Calculated properties

amorphous SiO2 with a surface OH density of 4.1 nm⁻², band of the C-H stretch of CH3 bonded to N (2 modes per cell) at the reacting site before the step O-H* + O-SiMe2(NMe2)* → (O)2SiMe2* + HNMe2 (earlier: SiMe2(NMe2)2 binds at O-H and loses NMe2 as HNMe2), cell area 1.5 nm²
functional: PBEsol
remark: such values missed their lab check in r2SCAN+rVV10; one small patch, and a learned potential made the glass
intensity-weighted band center in the harmonic approximation: 2982 cm^-1

two-atom system of uncharged Ar and Zn in free space, lowest electronic state found, positive when Zn carries the partial positive charge
functional: scalar-relativistic r2SCAN
net electric dipole at a pair distance of 1.8 Å: -4.18 D
net electric dipole at a pair distance of 2 Å: -3.51 D
net electric dipole at a pair distance of 2.2 Å: -2.77 D
net electric dipole at a pair distance of 2.4 Å: -2.09 D
net electric dipole at a pair distance of 2.6 Å: -1.51 D
net electric dipole at a pair distance of 2.8 Å: -1.06 D

Cl in bcc Mo (lattice diffusion)
functional: r2SCAN
remark: this method missed its lab check
migration barrier of the Cl interstitial or interstitialcy: 0.09 eV

clean copper (111) surface, reaction HfCp(NMe2)3 → C11H22HfN3* + H* (by C-H scission; HfCp(NMe2)3 = (cyclopentadienyl)tris(dimethylamido)hafnium) at a full inhibitor layer of 1,2,4-triazole (bound by triazole → C2H2N3* + ½ H2; 5.4 per nm²), less one molecule per cell,, supercell area 1.48 nm², p_gas = 10 Pa
functional: transition-state theory on r2SCAN+rVV10
remark: not checked against measurements; assumes that the H is carried off; the inhibitors move aside, over an unknown barrier; with estimated vibrations
log10(net TOF / s⁻¹) at 150 °C, without competing reactions: 4.1
log10(net TOF / s⁻¹) at 250 °C, without competing reactions: 4.1
log10(net TOF / s⁻¹) at 350 °C, without competing reactions: 3.8

CH2CHCH2NC* -> CH2CHCHNC* + H* on δ-Ni2Si(100) with Ni termination, in the b < a < c setting
functional: r2SCAN+rVV10//rev-vdW-DF2
remark: not checked against measurements
Δ_rE for separately adsorbed species: 0.35 eV

amorphous indium-gallium oxide (2:1 In:Ga), O atom (of a hydroxyl; neighbours Ga at 1.94 Å (which has 5 O), In at 2.33 Å (6 O), In at 2.62 Å (4 O); H at 1.012 Å; 1.01 Å from the defect) at interstitial H (charge -1; as a hydroxyl; nearest metals Ga at 2.4 Å, In at 2.5 Å, Ga at 2.6 Å, In at 2.6 Å and In at 2.7 Å)
functional: r2SCAN
remark: not checked against measurements; a learned potential made the glass; metals trap two of the electrons, and in HSE06 such forms are almost never as stable as charge +1; without the cell's charged background, about 0.2 eV higher per unit of positive charge; with the core hole its sign may differ
initial-state O 1s core-level binding energy shift relative to the O average in the defect-free film: 0.11 eV
O 1s binding energy shift in the initial-state approximation, relative to the same atom without the defect: 0.05 eV

bare m-HfO2(001) + 8.5 HBr(ads)/nm² in a rearranged geometry, 1.05 nm² surface cell
functional: RPBE//r2SCAN+rVV10
remark: a rebuilt layer, which a real surface needn't reach
ΔE_vac vs. the unmodified surface (referenced to the potential deep in the slab): 0.73 eV

amorphous mixed oxide of indium, gallium and zinc in the atomic proportions 4:2:3, In atom (bonded to 5 O; 3.13 Å from the defect) at interstitial H (charge -1; as H on metal; nearest metals Zn at 1.6 Å, In at 1.9 Å, In at 2.4 Å, In at 3.1 Å and In at 3.2 Å)
functional: LAK on r2SCAN geometries
remark: such values missed their lab check, which had only other elements; a learned potential made the glass; usually not the lowest form at this charge; includes a lasting rearrangement of the glass
C_Q (e²qQ/h) of ¹¹⁵In: 136 MHz

polar orthorhombic ZrO2 (space group 29) with cation-site Ga at 6.25% and compensating O vacancies on 1.56% of the O sublattice, (001) film, +1% biaxial strain, one Zr30Ga2O63 SQS
functional: r2SCAN+rVV10
effective coordination number (ECN) of Ga: 4.7
mean Ga bond length: 1.953 Å
effective coordination number (ECN) of Zr: 6.5
mean Zr bond length: 2.143 Å
effective coordination number (ECN) of O: 3.2
mean O bond length: 2.131 Å

In1 La1 Rh1 (#189), DFT-r2SCAN optimised crystal structure
functional: PBEsol + Boltzmann transport with a constant mean free path
remark: the same calculation in r2SCAN missed its lab check
apparent charge-carrier density from the modulus of the mean Hall constant at 295 K: 16.4 ×10²² cm⁻³
μ_H/λ at 295 K (mean free path λ in nm): 0.223 cm²/Vs

ZrO2, o-phase, Pbca, antipolar, pinned to the (001) surface mesh of the polar phase at +2% biaxial strain, own lowest-energy film orientation
functional: PBEsol
remark: not checked against measurements
minimum pseudocubic lattice parameter: 4.939 Å
median of the three pseudocubic lattice parameters: 5.152 Å
largest pseudocubic lattice parameter: 5.362 Å

a free-standing (101) film of 6 cation layers cut from rutile (P42/mnm) SnO2, with 1 × (O added as a peroxide) on each face per 27 Å² cell
functional: r2SCAN+rVV10
remark: the same calculation in HSE06 missed its lab check; the k-mesh can miss a band edge
ionization energy (IE) from the bulk VBM to the mean vacuum level of the two faces: 8.65 eV

maslovite (BiPtTe), DFT-r2SCAN optimised crystal structure
functional: HSE06 + Boltzmann transport with a constant relaxation time
remark: the same calculation in r2SCAN missed its lab check on Hall coefficients for a constant mean free path; without dispersion, so weakly bound layers or chains may lie too far apart; the mean Hall coefficient's sign depends on the scattering that is assumed
weak-field ordinary Hall coefficient at 295 K: -2.26 ×10⁻¹⁰ m³/C

interstitial C near the interface of SiO2 on 4H-SiC(11-20), 0.9 Å into the 4H-SiC from interface 1, bonded to 1 C + 2 Si at charge +2, bonded to 1 C + 3 Si at charge -2
functional: HSE06
remark: one site in one model; this method missed its lab check
A_iso(C-13) at the site of maximum spin density, q = -1: 54.4 MHz

TiNiSi-type ScRuSi, geometry optimized at the r²SCAN level, axis convention b < a < c
functional: r2SCAN+SOC + Boltzmann transport with a constant mean free path
remark: the same calculation in r2SCAN missed its lab check; so anisotropic that a polycrystal's value can lie far from the mean
apparent charge-carrier density from the modulus of the mean Hall constant at 295 K: 1.53 ×10²² cm⁻³
μ_H/λ at 295 K (mean free path λ in nm): 2.91 cm²/Vs

(2×1) Si(100) with H on every dimer atom, one each, etch step (*O)2(*SiH)SiF + HF(g) + H2O(g) → (*O)2SiF2 + *SiH2 + H2O(g) (HF breaking the Si-Si dimer bond, with H2O as the proton's relay; O inserted in two of its back bonds), 1.18 nm² surface cell
functional: transition-state theory on r2SCAN+rVV10
remark: this method missed its lab check on barriers
log10 of the rate constant (s⁻¹) from the adsorbed state at 25 °C: -8.8
log10 of the rate constant (s⁻¹) from the adsorbed state at 250 °C: -0.5
log10 of the rate constant (s⁻¹) from the adsorbed state at 600 °C: 3.8

gaseous SnMe(OH)3, name: trihydroxo(methyl)tin
functional: ωB97M-V//ωB97X-D3(BJ)
energy change on structural relaxation of the cation after vertical ionization: -0.79 eV

gas-phase reaction Sn(dmae)2 → Sn(dmae) + dmae, dmae: 2-dimethylaminoethoxo
functional: a collision-limit estimate on ωB97M-V//PBE0-D3(BJ)
remark: not checked against measurements
upper-bound log10 k(p→∞) at 200 °C, with k in s⁻¹: -22.0
upper-bound log10 k(p→∞) at 300 °C, with k in s⁻¹: -14.4
upper-bound log10 k(p→∞) at 400 °C, with k in s⁻¹: -9.1

α-Al2O3 (#167), (N_O + Si_Al) complex, charge 0, atom: O with 1 Si at 1.79 Å and 3 Al at 1.91 to 2.05 Å, 1.8 Å from the defect
functional: HSE06 ΔSCF on r2SCAN geometries
remark: such values missed their lab check
E_B(O 1s) − E_B(O 1s, perfect crystal): 0.37 eV

H-covered Si(001)-2×1, reaction SnCl4(g) + H* → SnCl3* + HCl(g) (exchange with a surface group; the two bonds swap partners) at a surface Ge atom next to Si, 2.36 nm² cell
functional: transition-state theory on r2SCAN+rVV10
remark: not checked against measurements; a lower path may exist
log10 of the rate constant in s⁻¹ from the adsorbed state at 800 °C: 7.5
log10 of the rate constant in s⁻¹ from the adsorbed state at 1000 °C: 8.4

gaseous MoCpMe(CO), name: carbonyl(cyclopentadienyl)(methyl)molybdenum
functional: binary-encounter-Bethe (BEB) theory on Hartree-Fock orbitals with an ωB97M-V threshold
remark: not checked against measurements; Hartree-Fock's electronic state may differ from DFT's; a ground state's spin is unsure
Maxwellian electron-impact ionization rate coefficient at T_e = 2 eV: 9.6e-16 m³/s
Maxwellian electron-impact ionization rate coefficient at T_e = 3 eV: 5.9e-15 m³/s
Maxwellian electron-impact ionization rate coefficient at T_e = 5 eV: 3.2e-14 m³/s
Maxwellian electron-impact ionization rate coefficient at T_e = 10 eV: 1.5e-13 m³/s

gas-phase formation of TaHCl4 and SiCl(CH3)3 from TaCl5 and SiH(CH3)3 via ligand exchange
functional: transition-state theory with Eckart tunneling on ωB97M-V//ωB97X-D3(BJ)
remark: not checked against measurements
log₁₀ of the rate coefficient in cm³ molecule⁻¹ s⁻¹ at 100 °C in the high-pressure limit: -21.4
log₁₀ of the rate coefficient in cm³ molecule⁻¹ s⁻¹ at 200 °C in the high-pressure limit: -20.0
log₁₀ of the rate coefficient in cm³ molecule⁻¹ s⁻¹ at 300 °C in the high-pressure limit: -19.1
log₁₀ of the rate coefficient in cm³ molecule⁻¹ s⁻¹ at 400 °C in the high-pressure limit: -18.4

the aqueous cleavage of the Si-O bond of Si(OH)2(O⁻)-OSiH3 (a cluster model of SiO2 in an alkali) by water (helped by H3PO4), 3 further explicit waters, etchant at 1 mol/L, associative path
functional: r2SCAN-D4/SMD//B3LYP-D4
remark: this method missed its lab check
free energy of the product complex with respect to the isolated reactants at 25 °C: -49.0 kJ mol⁻¹

an O vacancy near the interface of amorphous HfO2 on amorphous InGaZnO4, 2.4 Å into the amorphous InGaZnO4 from interface 1, at a site bonded to 1 Ga + 2 In + 1 Zn
functional: HISS
remark: one site in one model; shallow levels aren't counted; includes a wider rearrangement of the stack; a lower structure may be missing
q for E_VBM ≤ E_F ≤ E_CBM in a-InGaZnO4: 2 e

Al on Ga's site with added F near the interface of amorphous SiO2 on amorphous InGaZnO4 (model 2), 4.1 Å into the amorphous InGaZnO4 from interface 1
functional: HSE06
remark: one site in one model; includes a wider rearrangement of the stack; not checked against measurements
energy change on passivation, atoms exchanged with F2 molecules, Fermi level at midgap of amorphous InGaZnO4 (negative if exothermic): -1.40 eV
defect passivation energy using HF precursor, 1/2 H2 released, mid-gap Fermi level of amorphous InGaZnO4 (negative = energy released): 1.50 eV

gas-phase dissociative ionization e⁻ + Hacnac → CH3C(O)CHC(CH3)NH⁺ (rearranged) + CH3 + 2 e⁻, parent molecule: 4-methylamino-3-penten-2-one
functional: ωB97M-V//ωB97X-D3(BJ)
0 K thermochemical threshold energy: 10.90 eV

t-phase Hf0.5Zr0.5O2 (P42/nmc) with 6.25% Y (cation-site basis) and 1.56% compensating O vacancies (O-site basis), stress-free, Hf15Zr15Y2O63 SQS supercell, one configuration
functional: HSE06 on r2SCAN+rVV10 geometries
remark: not checked against measurements
HOMO offset relative to the polar orthorhombic Pca2_1 phase, with levels aligned at the anions: -0.12 eV
CBM position referenced to the CBM of the polar Pca21 phase, using anion alignment: 0.80 eV

B-doped wurtzite AlN with B on 8.33% of cation sites, filling adjacent (0001) planes one after another, variable-cell relaxation to zero stress, Al44B4N48 supercell
functional: r2SCAN+rVV10
remark: not checked against measurements
a-axis lattice parameter: 3.071 Å
c-axis lattice parameter: 4.903 Å

polar orthorhombic (Pca21) Hf0.5Zr0.5O2 with Al on 6.25% of the cation sites and compensating vacancies on 1.56% of the O sites, (001) film at -1% biaxial strain, one quasi-random Hf15Zr15Al2O63 cell, lowest unconstrained path found for polarization reversal in 32 formula units
functional: HSE06 on r2SCAN+rVV10 geometries
remark: not checked against measurements
transition-state energy for polarization switching, relative to the initial polar state: 27.6 meV per formula unit

freestanding Hf0.5Zr0.5O2 membrane with (101) faces and 8 cation layers, derived from the tetragonal P42/nmc polymorph, hkl relative to a 3.6 Å × 3.6 Å × 5.2 Å cell, alternating Hf and Zr cation planes, each surface covered with 4 H2O per 45 Å² cell
functional: LDA on r2SCAN+rVV10 geometries
remark: not checked against measurements; sensitive to the arrangement of H
absolute vacuum-level difference between the two surfaces: 0.02 eV

gas-phase reaction HN(CH3)2 + cyclo[OSiH2OSiH2] → CH3N(CH3)SiH2OSiH2OH, second reactant: a molecular model of a siloxane ring of two Si; surface modeled: silica
functional: transition-state theory with Eckart tunneling on ωB97M-V//ωB97X-D3(BJ)
remark: not checked against measurements; overstated, as the saddle lies below the reactants
log10 P_rxn (per collision, T = 100 °C, high-pressure limit): -6.1
log10 P_rxn (per collision, T = 200 °C, high-pressure limit): -5.9
log10 P_rxn (per collision, T = 300 °C, high-pressure limit): -5.7
log10 P_rxn (per collision, T = 400 °C, high-pressure limit): -5.6

YCu2Si2 (I4/mmm)
functional: RPBE
remark: not checked against measurements
Fermi surface area (both spin channels included): 18.5 Å⁻²
⟨v_F⟩: 7.81 ×10⁵ m/s
density of states at the Fermi level: 0.254 states/(eV atom)